Calculated properties

MACE-MPA-0 (machine-learned potential) run on TaRu (Pm-3m), on the lattice of ZrRu finished: elastic stiffness coefficient c11 = 79.03 GPa, elastic stiffness coefficient c12 = 147.2 GPa, elastic stiffness coefficient c44 = 14.63 GPa